Simulation summary

## rhombohedral Nb4TiCN4 (space group #160), under 7.5 GPa pressure
r²SCAN results
relative change in volume ΔV/V_0: -2.297 %

## hexagonal AlTaSe4 (space group #187), under 1.5 GPa pressure
PBE+D3(BJ) results
relative change in volume ΔV/V_0: -2.915 %

## rhombohedral In2Al3NP4 (space group #160), under 4 GPa pressure
PBEsol results
relative change in volume ΔV/V_0: -4.310 %

## tetragonal Pb3Ti2SiO9 (space group #123), under 10 GPa pressure
PBEsol results
relative change in volume ΔV/V_0: -4.540 %

## tetragonal Sr3Hf2SnO9 (space group #123), under 5 GPa pressure
r²SCAN results
relative change in volume ΔV/V_0: -2.651 %

## tetragonal La2ScAlO6 (space group #123), under 3 GPa pressure
PBE results
relative change in volume ΔV/V_0: -1.678 %

## hexagonal HfWAlC (space group #187), under 4 GPa pressure
PBEsol results
relative change in volume ΔV/V_0: -2.062 %

## tetragonal PbTi2SnO6 (space group #123), under 4.5 GPa pressure
PBEsol results
relative change in volume ΔV/V_0: -2.204 %